At the RPBE level, a (0 0 1) slab of LaRuGe [P4/nmm] shows a barrier to splitting gaseous N2 in RPBE of 1.88 eV, a barrier to splitting adsorbed N2 in RPBE of 2.08 eV, a transition-state energy for splitting N2 in RPBE of 1.88 eV, an adsorption energy of whole N2 in RPBE of -0.20 eV and an energy of N2's fragments side by side in RPBE of -0.26 eV.